Calculated properties

RuCp2–O$_{2}$–H$_{2}$ thermal Ru ALD process on Ru(10$\bar{1}$1), doses: 10 Pa for 2 s then 100 Pa for 10 s then 100 Pa for 10 s, with 5 s purges
functional: a mean-field microkinetic model on r²SCAN+rVV10//rev-vdW-DF2 (worse than guessing on published processes)
remark: this model missed its lab check; the model has no sink for the precursor's carbon, so any that stays limits growth; no sign that the precursor is stable; the window has gaps
upper temperature limit of the ALD window (scanned from 50 to 400 °C): 400 °C